Calculated properties

At the LAK level, Ge₄PbC₃ (No. 156) shows an average DOS within approximately ±0.2 eV of the Fermi level of 0.205 states/eV per atom.
At the DFT-HSE06 level, Sc₂ZrGaO (No. 123) shows an average DOS within approximately ±0.2 eV of the Fermi level of 0.547 states/eV per atom.
At the BEEF-vdW level, TaVB₄ (No. 71) shows an average DOS within approximately ±0.2 eV of the Fermi level of 0.406 states/eV per atom.
According to DFT-r2SCAN, IrRuGe4 (P4/mmm) has an average DOS within approximately ±0.2 eV of the Fermi level of 0.662 states/eV per atom.
According to DFT-HSE06, VIr2Rh (P4/mmm) (+1% biaxial strain in the (110) plane) has an average DOS within approximately ±0.2 eV of the Fermi level of 0.348 states/eV per atom, an average Fermi velocity of 6.487 10⁵ m/s, a total energy per atom referenced to zero strain of 6.243 meV/atom and an average in-plane stress (σ_xx + σ_yy)/2 (tensile > 0) of 7.232 GPa.
At the r2SCAN+D3(BJ) level, MoTaS2Se2 (P-6m2) shows an average DOS within approximately ±0.2 eV of the Fermi level of 0.451 states/eV per atom, a G_VRH of 33.10 GPa, an E_VRH of 82.54 GPa, an elastic constant C11 of 196.3 GPa, an elastic constant C12 of 54.83 GPa and an elastic constant C13 of 10.19 GPa.
At the WC level, BaYSb (No. 129) shows an average DOS within approximately ±0.2 eV of the Fermi level of 1.378 states/eV per atom.
At the DFT-PBEsol level, HfPt5Al (P4/mmm) shows an average DOS within approximately ±0.2 eV of the Fermi level of 0.340 states/eV per atom, a G_VRH of 98.99 GPa, an E_VRH of 258.1 GPa, an elastic constant C11 of 333.7 GPa, an elastic constant C12 of 177.2 GPa and an elastic constant C13 of 164.2 GPa.
At the HSE03+SOC level, TaTi₅Rh₂ (No. 115) shows an average DOS within approximately ±0.2 eV of the Fermi level of 1.050 states/eV per atom.
According to DFT-HSE06, IrCuAl₂ (No. 187) has an average DOS within approximately ±0.2 eV of the Fermi level of 0.454 states/eV per atom, an average Fermi velocity of 6.285 10⁵ m/s, a G_VRH of 74.87 GPa, an E_VRH of 192.9 GPa, an elastic constant C11 of 245.0 GPa and an elastic constant C12 of 81.09 GPa.
According to HSEsol+SOC, Rh₆Al₂B (No. 225) has an average DOS within approximately ±0.2 eV of the Fermi level of 0.454 states/eV per atom.
According to r2SCAN+rVV10, Ni₂Co₃Pd (No. 187) ((112̄0) plane strained biaxially by -1.5%) has an average DOS within approximately ±0.2 eV of the Fermi level of 0.898 states/eV per atom, a spin polarisation of the electronic states near the Fermi level of -69.08 %, a largest atomic spin magnetic moment of 2.027 Bohr magnetons, a total energy per atom referenced to zero strain of 5.148 meV/atom and an average in-plane stress (σ_xx + σ_yy)/2 (tensile > 0) of -4.888 GPa.
According to DFT-HSE06, SrAgLaIn (No. 99) has an average DOS within approximately ±0.2 eV of the Fermi level of 0.563 states/eV per atom.
At the HISS level, Ti₂V₂GeSi (No. 99) shows an average DOS within approximately ±0.2 eV of the Fermi level of 0.370 states/eV per atom.
At the DFT-PBEsol level, HfTiN (No. 156) shows an average DOS within approximately ±0.2 eV of the Fermi level of 0.989 states/eV per atom, an average Fermi velocity of 2.362 10⁵ m/s, an elastic constant C11 of 347.9 GPa, an elastic constant C12 of 58.59 GPa, an elastic constant C13 of 101.5 GPa and an elastic constant C33 of 352.4 GPa.
According to DFT-PBEsol, CdMn₄Se₄Te (No. 8) (with the lattice vectors of CdZn₄Se₄Te) has an average DOS within approximately ±0.2 eV of the Fermi level of 0.486 states/eV per atom, a spin polarisation of the electronic states near the Fermi level of -45.21 % and a largest atomic spin magnetic moment of 4.200 Bohr magnetons.